We ran ωB97M-V on a saddle from the learned potential OrbMol-v2 on the gas-phase ligand-exchange reaction RuH$_2$Cl$_2$ + SiH$_4$ → RuH$_3$Cl + SiH$_3$Cl (remark: not checked against measurements; DFT didn't confirm this saddle) and found that its transition-state energy without ZPE or thermal corrections vs. the free reactants (singlet route, step 1 of 2) is 27.1 kJ mol⁻¹ and its triplet transition-state electronic energy versus separated reactants is 99.9 kJ mol⁻¹.
When an In atom (bonded to 5 O and 1 H; to 5 O without the defect; 2.12 Å from the defect) at an O vacancy holding one H (charge +1; as H on metal; the missing O was bonded to 3 In and 1 Zn; nearest metals In at 2.3 Å, In at 2.4 Å, In at 2.4 Å, Zn at 2.7 Å and In at 2.9 Å) in non-crystalline In-Zn oxide of metal composition In:Zn = 2:1 is calculated with LAK on r2SCAN geometries (remark: such values missed their lab check, which had only other elements; a learned potential made the glass; the structure isn't a minimum in HSE06; includes a lasting rearrangement of the glass), the ¹¹⁵In quadrupolar coupling constant C_Q is -176 MHz.
When an O atom (in Cl2HOV; bonded to H and V; donating an H bond to O) of the adsorbed product of the step O-VCl3* + H2O → O-VCl2(OH)* + HCl (earlier: VCl4 binds at O-H and loses Cl as HCl) on hydroxylated α-cristobalite SiO$_2$(101) (single silanols, 4.9 OH/nm²) (surface coverage 0.61 nm⁻²) is calculated with r2SCAN+rVV10 (remark: the product may have lower forms), the bond distance R(O–H) is 0.99 Å, the bond distance R(O–V) is 1.72 Å, the H···A contact length of the donated hydrogen bond (A = O) is 1.81 Å and the height h above the top non-H atom of the adsorbate-free slab is 1.4 Å.
We ran transition-state theory on HSE06-D3(BJ)//r2SCAN+rVV10 on the reaction H2S → SH* + H* (dissociative adsorption) on bare rutile TiO2(110) (1.15 nm² cell) (remark: r2SCAN+rVV10 missed its lab check on barriers; sensitive to the slab's thickness) and found that its base-10 logarithm of the rate constant (s⁻¹) at 100 °C, with the adsorbed state as the initial state is 11.2, its base-10 logarithm of the rate constant (s⁻¹) at 200 °C, with the adsorbed state as the initial state is 11.4, its base-10 logarithm of the rate constant (s⁻¹) at 300 °C, with the adsorbed state as the initial state is 11.5 and its base-10 logarithm of the rate constant (s⁻¹) at 400 °C, with the adsorbed state as the initial state is 11.6.